Calculated properties

zinc-blende GaAs (F-43m), Pb on Ga's site by DD-RSH-CAM (remark: this method missed its lab check) -> most positive stable charge state 1 e
cubic yttrium oxide, B atom occupying an O lattice site by r2SCAN with HSE06 band edges (remark: a further charge may be stable) -> most positive stable charge state 5 e
substitutional Mg on the W site in freestanding 2H-WS2 monolayer by HSE (remark: a charge is only barely stable) -> maximum stable charge state 1 e, most negative thermodynamically stable charge -2 e
B-tantalum pentoxide, Cu interstitial by r2SCAN with HSE06 band edges (remark: a further charge may be stable; a lower state may be missing) -> most positive stable charge state 3 e, minimum stable charge q_min 0.00 e
interstitial vanadium inside the layer in free-standing monolayer 2H-MoSe2 by dielectric-dependent range-separated hybrid r2SCAN -> maximum stable charge state 1 e, most negative thermodynamically stable charge -1 e
zinc-blende Ge0.5Si0.5, Cd atom occupying a Ge lattice site by r2SCAN with HSE06 band edges (remark: a charge may not be stable) -> most positive stable charge state 0.00 e, minimum stable charge q_min -2 e
GeAsSe (Pnna, orthorhombic), C interstitial by HSE (remark: a lower state may be missing; a further charge may be stable; this method missed its lab check) -> most positive stable charge state 1 e, minimum stable charge q_min -2 e
zinc-blende ZnSe (F-43m, cubic), Sn atom occupying a Se lattice site by DD-RSH-CAM (remark: a further charge may be stable) -> most positive stable charge state 4 e, minimum stable charge q_min -2 e
orthorhombic antimony selenide (Pnma, orthorhombic), Na atom occupying a Sb lattice site, Wyckoff position 4c, coordinated by 6 Se at an average distance of 2.95 Å by r2SCAN+rVV10 with HSE06 band edges (remark: a further charge may be stable) -> most positive stable charge state 0.00 e, minimum stable charge q_min -2 e
rutile TiO2 (P42/mnm), H on O's site by HSE (remark: a further charge may be stable; this method missed its lab check) -> most positive stable charge state 1 e, minimum stable charge q_min 0.00 e
diamond cubic Si (Fd-3m), interstitial K by DD-RSH-CAM (remark: a lower state may be missing; this method missed its lab check) -> most positive stable charge state 1 e, minimum stable charge q_min 0.00 e
PbZrO3 (Pbam), Ag on Pb's site, on the 4h site with 8 O neighbours at a mean 2.73 Å by HSE -> most positive stable charge state 1 e
polar orthorhombic hafnium oxide (Pca2_1, orthorhombic), W atom occupying a Hf lattice site by r2SCAN with HSE06 band edges -> most positive stable charge state 2 e, minimum stable charge q_min -4 e
zinc-blende silicon carbide, Hf atom occupying a C lattice site by r2SCAN with HSE06 band edges (remark: a charge may not be stable) -> most positive stable charge state 4 e
cuprite cuprous oxide, Bi atom occupying a Cu lattice site by r2SCAN with HSE06 band edges -> most positive stable charge state 2 e, minimum stable charge q_min -1 e
rock-salt magnesium oxide, Br atom occupying an O lattice site by DD-RSH-CAM (remark: a further charge may be stable; this method missed its lab check) -> most positive stable charge state 1 e, minimum stable charge q_min 0.00 e